Computed values

Q: What does GGA-PBE give for SnGeSe2 in R-3m, rhombohedral?
A: The cell length a is 4.140 angstrom, the lattice parameter c is 20.36 angstrom, the density is 5.758 g/cc, the average nearest-neighbor distance is 2.898 angstrom, the shortest Sn–X distance (X in the first shell) is 3.002 angstrom and the maximum first-shell Sn–neighbour separation r_max is 3.002 angstrom.

Task: estimate the SevenNet-0 (machine-learned potential) result for TiHfSn2O6 in Fm-3m, cubic.
Answer: volume per atom 13.2 A^3/atom